{"formula": "CuV2S4", "sg": "F-43m", "xc": "r2SCAN meta-GGA", "magnetization M [μ_B/atom]": 0.43}
{"formula": "Hf3O2S4", "sg": "Pnnm", "xc": "r2SCAN+rVV10", "magnetization M [μ_B/atom]": 0.00}
{"formula": "Os4Te3Se5", "sg": "R3", "xc": "r2SCAN+rVV10", "magnetization M [μ_B/atom]": 0.00}
{"formula": "GeSe", "sg": "Pbam", "xc": "optB86b-vdW", "magnetization M [μ_B/atom]": 0.00}
{"formula": "π-phase tin selenide", "xc": "r2SCAN meta-GGA", "magnetization M [μ_B/atom]": 0.00}
{"formula": "NaAlSi6O(CN2)4N6", "sg": "P2_1", "xc": "r2SCAN meta-GGA", "magnetization M [μ_B/atom]": 0.00}
{"formula": "Pb10Hf3Sn7O30", "sg": "R3", "xc": "r2SCAN+rVV10", "magnetization M [μ_B/atom]": 0.00}
{"formula": "Tl3InSb2Te2Se4", "sg": "P2/m", "xc": "r2SCAN meta-GGA", "magnetization M [μ_B/atom]": 0.00}
{"formula": "RaLa2ZnTe5", "sg": "I4/mcm", "xc": "r2SCAN meta-GGA", "magnetization M [μ_B/atom]": 0.00}
{"formula": "Cu13Al3", "sg": "Amm2", "xc": "r2SCAN meta-GGA", "magnetization M [μ_B/atom]": 0.00}
{"formula": "Rb4LiSn8TeBr3Cl16", "sg": "P1", "xc": "HSEsol", "magnetization M [μ_B/atom]": 0.00}
{"formula": "hafnium pyroarsenate", "sg": "P6_3/m", "xc": "HSE06 hybrid DFT", "magnetization M [μ_B/atom]": 0.00}